Calculated properties

cubic Co1 Ga2 Ni1 in Fm3̄m by r2SCAN -> formation energy -0.3 eV per atom
monoclinic Mg5 Pt5 Sc2 Sn3 in C2 by PBE -> formation energy -0.7 eV per atom
Cu3V4S8 in Cm by r2SCAN -> formation energy -0.9 eV per atom
trigonal La1 O6 Ta1 Ti1 in P312 by HSE06 -> calculated band gap 5.2 eV
orthorhombic Au2 Ba1 Te2 in Pnma by r2SCAN+rVV10 -> volume 29 Å³ per atom
triclinic Co3 O12 Rh1 Sr4 in P1 by r2SCAN+U (remark: the magnetic order is undecided) -> net magnetic moment 0.4 μB per atom
rhombohedral Mg1 O3 Sn1 in R3c by HSE06 -> formation energy -2.1 eV per atom
CaYRh4Ge4 in P4/mmm by r2SCAN -> density 7.83 g/cm³, energy above competing phases 3 meV/atom, cohesive energy 5.26 eV/atom, states at Fermi level 0.40 per eV per atom
BaHg2Bi2 in P4/nmm by r2SCAN -> calculated band gap 0.0 eV
monoclinic Ac1 Bi1 Fe2 O6 in Cm by r2SCAN+rVV10 -> largest atomic moment 3.71 μB, magnetisation 0.00 T, lead of parallel spins over the best other order -337 meV per magnetic atom
monoclinic F6 La1 Sc1 in C2 by r2SCAN -> density 4.78 g/cm³, energy above competing phases 84 meV/atom, cohesive energy 5.95 eV/atom
WNCl3 in P42nm by rev-vdW-DF2 -> net magnetic moment 0.0 μB per atom